Computed values

- SnCo2Y2 (C2/c, #15): r2SCAN+SOC Y orbital magnetic moment (spin quantization axis along [1 0 0.18]) -0.004 μB, Co orbital magnetic moment (spin quantization axis along [1 0 0.18]) 0.089 μB